Task: estimate the RPBE on rescaled r²SCAN geometries result for oxygen trapped by the niobium vacancy in NbSi2 (niobium disilicide) (space group P6222) (O adjacent to 3 Si) (remark: not checked against measurements).
Answer: ZPE-uncorrected E_bind(O_i–vacancy) with attraction taken as positive 1.59 eV and zero-point-corrected vacancy binding energy E_bind of interstitial O (ZPE from r2SCAN, positive when binding is favorable) 1.60 eV

Task: estimate the RPBE on rescaled r²SCAN geometries result for O trapped at a vacancy in Re (space group P63/mmc) (O next to 3 Re) (remark: not checked against measurements).
Answer: ZPE-uncorrected E_bind(O_i–vacancy) with attraction taken as positive 2.17 eV and zero-point-corrected vacancy binding energy E_bind of interstitial O (ZPE from r2SCAN, positive when binding is favorable) 2.21 eV